Simulation summary

Compound, System, Method, Remark, d_Mn–C (3 nearest C) [angstrom], Interatomic distance r(Mn–C) to the 4th closest C atom [angstrom]
3C-silicon carbide, "manganese-for-silicon substitution, neutral defect with 3 unpaired electrons", DFT-HSE06, "rough, as its electronic state depends on the k-points", 1.97, 1.97